With RPBE ΔSCF on r2SCAN+rVV10 geometries, we obtain for a surface Ni atom (bonded to 4 Si, and to C of the adsorbate; 0.2 Å above the adsorbate-free surface's top heavy atom) beside intact adsorbed Mo(CO)6 on bare (010) surface of NiSi (space group Pnma, b < a and b < c) (surface coverage 0.89 nm⁻²) (remark: its lab check passed, but had no case like this; the thin slab distorts; the surface is metastable, as it has a lower form; at best metastable, as a reacted form is lower; a bond of the surface opens) a binding energy offset of the nickel 2p3/2 photoemission peak from the substrate's own peak of -0.03 eV.